## orthorhombic WTaSe₃Te [Imm2]
GGA-PBE results
remark: doubtful
average DOS within approximately ±0.4 eV of the Fermi level: 0.407 states/eV per atom

## orthorhombic HgSn₂Zn₃O₆ [Pmm2], P = 6 GPa
r2SCAN+rVV10 results
remark: doubtful
average DOS within approximately ±0.4 eV of the Fermi level: 0.082 states/eV per atom

## tetragonal Nb₂CN [P4/mmm]
GGA-PBEsol results
average DOS within approximately ±0.4 eV of the Fermi level: 0.411 states/eV per atom

## orthorhombic InAg₃O₂ [Cmme]
LDA results
average DOS within approximately ±0.4 eV of the Fermi level: 0.160 states/eV per atom

## filled skutterudite LaRu₄P₁₂, uniaxial strain ε = +1% along [001]
LDA results
average DOS within approximately ±0.4 eV of the Fermi level: 0.230 states/eV per atom

## trigonal Ge₂InSbTe₅ [P3̄m1], +0.8% (0001) biaxial strain
rev-vdW-DF2 results
average DOS within approximately ±0.4 eV of the Fermi level: 0.240 states/eV per atom
energy relative to the unstrained structure: 0.857 meV per atom
average in-plane normal stress (+ tensile, − compressive): 0.578 GPa

## rhombohedral Mo₂Si₅C₇ [R3m], P = 8 GPa
GGA-PBE results
average DOS within approximately ±0.4 eV of the Fermi level: 0.265 states/eV per atom

## Hf4AlN3 [P63/mmc], +1.5% biaxial strain in the (0001) plane
PW91 results
average DOS within approximately ±0.4 eV of the Fermi level: 0.249 states/eV per atom

## monoclinic TaTi₂SnSe₈ [P2/m], P = 2 GPa
r²SCAN results
remark: doubtful
average DOS within approximately ±0.4 eV of the Fermi level: 0.298 states/eV per atom

## orthorhombic Cu₃Mn [Pmmm]
GGA-PBEsol results
average DOS within approximately ±0.4 eV of the Fermi level: 0.617 states/eV per atom
maximum spin magnetic moment on a single atom: 3.290 Bohr magnetons

## monoclinic HfZr₅N₆ [P2/m], +1.2% (001) biaxial strain
GGA-PBEsol results
average DOS within approximately ±0.4 eV of the Fermi level: 0.321 states/eV per atom
energy relative to the unstrained structure: 5.156 meV per atom
average in-plane normal stress (+ tensile, − compressive): 5.546 GPa

## trigonal Ga₅BN₄P₂ [P3m1], keeping the Ga₅BN₄As₂ lattice
r²SCAN results
average DOS within approximately ±0.4 eV of the Fermi level: 0.041 states/eV per atom

## tetragonal HfNb₅CN₅ [P4mm]
GGA-PBEsol results
average DOS within approximately ±0.4 eV of the Fermi level: 0.439 states/eV per atom

## hexagonal Ti₂MoAlC₂ [P6₃mc], -3% (112̄0) biaxial strain
r²SCAN results
average DOS within approximately ±0.4 eV of the Fermi level: 0.323 states/eV per atom
energy relative to the unstrained structure: 31.48 meV per atom
average in-plane normal stress (+ tensile, − compressive): -13.99 GPa

## hexagonal ordered Mg₀.₅Cd₀.₅C₆ [P6/mmm], P = 10 GPa
GGA-PBEsol results
remark: doubtful
average DOS within approximately ±0.4 eV of the Fermi level: 0.153 states/eV per atom

## MoReS2Se2 [Cm], -0.8% uniaxial strain along [010]
LDA results
average DOS within approximately ±0.4 eV of the Fermi level: 0.389 states/eV per atom

## monoclinic Hf₃Ti₂MoN₆ [Pm], -1.6% (010) biaxial strain
optB88-vdW results
average DOS within approximately ±0.4 eV of the Fermi level: 0.393 states/eV per atom

## Pd4S5F3 [Imm2]
r²SCAN results
average DOS within approximately ±0.4 eV of the Fermi level: 0.479 states/eV per atom

## cubic CsW₂S₆ [Fd3̄m]
PW91 results
remark: doubtful
average DOS within approximately ±0.4 eV of the Fermi level: 0.472 states/eV per atom

## HfZrCN [P21/m]
GGA-PBEsol results
average DOS within approximately ±0.4 eV of the Fermi level: 0.241 states/eV per atom
E − E(P2/m order, 25% unlike pairs): -0.627 meV per atom

## GaB5N3P3 [P3m1]
rev-vdW-DF2 results
remark: doubtful: the k-mesh, or the interpolation on it, may be too coarse
average DOS within approximately ±0.4 eV of the Fermi level: 0.101 states/eV per atom

## WS3 [P6/mmm]
r²SCAN results
average DOS within approximately ±0.4 eV of the Fermi level: 0.462 states/eV per atom

## hexagonal ScMn₂ [P6₃/mmc], keeping the TaMn₂ lattice
r²SCAN results
average DOS within approximately ±0.4 eV of the Fermi level: 0.988 states/eV per atom

## monoclinic Mo₃VS₇Se [Cm], P = 4 GPa
PBE+D3(BJ) results
remark: doubtful
average DOS within approximately ±0.4 eV of the Fermi level: 0.250 states/eV per atom